1. Zr₄Pt₂NiPd [Pm, #6]: DFT (PBEsol) DOS within ~0.2 eV of E_F 0.775 states/eV per atom
2. Na₃SbTe₄ [Cmmm, #65]: DFT (r2SCAN) DOS within ~0.2 eV of E_F 0.300 states/eV per atom
3. Sc₂FeAl₄Sn₂ [I4/mmm, #139]: DFT (r2SCAN) DOS within ~0.2 eV of E_F 0.287 states/eV per atom, G_VRH 48.85 GPa, aggregate Young's modulus Y (VRH) 124.1 GPa, single-crystal elastic constant C11 183.3 GPa, single-crystal elastic constant C12 42.03 GPa, single-crystal elastic constant C13 44.81 GPa
4. Nb₂VAu₂ [I4/mmm, #139]: r2SCAN+SOC DOS within ~0.2 eV of E_F 0.740 states/eV per atom
5. Ru₄IrCoSi₂ [P4̄m2, #115]: DFT (PBEsol) DOS within ~0.2 eV of E_F 1.020 states/eV per atom, spin polarization near E_F -11.87 %, largest local magnetic moment (spin contribution) 0.669 μB, magnetocrystalline anisotropy per atom (positive favours an easy axis over an easy plane) -0.001 meV per atom, magnetocrystalline anisotropy energy density (positive for an easy axis) -0.007 MJ/m³, orbital moment m_orb of the most strongly magnetic element 0.063 μB
6. Pd₂BiTe [P6̄m2, #187]: r2SCAN+D3(BJ)-ATM+SOC DOS within ~0.2 eV of E_F 0.508 states/eV per atom, avg. Fermi velocity v_F 5.566 10⁵ m/s
7. TiTa₂Mo [F4̄3m, #216]: DFT (r2SCAN) DOS within ~0.2 eV of E_F 1.438 states/eV per atom, avg. Fermi velocity v_F 4.701 10⁵ m/s, G_VRH 47.40 GPa, aggregate Young's modulus Y (VRH) 131.4 GPa, relative total energy (Immm phase taken as zero) 74.99 meV per atom, Poisson's ratio (Hill) 0.386
8. Ga₃BN₃P [Cm, #8], P = 9 GPa: DFT (PBEsol) DOS within ~0.2 eV of E_F 0.049 states/eV per atom